Simulation summary

According to GGA-PBEsol, Ba₂LuAsO₆ (space group Fm3̄m, #225) has a Hill-averaged Poisson ratio of 0.244, a longitudinal wave velocity of the polycrystalline aggregate of 6.042 km s⁻¹, a shear sound speed (polycrystalline) of 3.516 km s⁻¹ and a Debye temperature from elastic wave velocities of 490.4 K.

According to PBEsol+SOC, AgCuF6 (space group P312) (+3.6% shear strain between [11-20] and [1-100]) (remark: doubtful: a missing or small moment may come from starting with too little spin, or none) has a highest spin magnetic moment among all atomic sites of 0.000 μ_B.